{"formula": "C49 hafnium disilicide", "case": "under an applied pressure of 16 GPa", "xc": "HSE12", "near-Fermi-level density of states (DOS, window half-width ≈ 0.2 eV) [states/eV per atom]": 0.148}
{"formula": "Ru-Pt compound RuPt3", "sg": "P4/mmm", "xc": "HSE06", "near-Fermi-level density of states (DOS, window half-width ≈ 0.2 eV) [states/eV per atom]": 0.791, "Fermi velocity averaged over the Fermi surface [10⁵ m/s]": 5.426}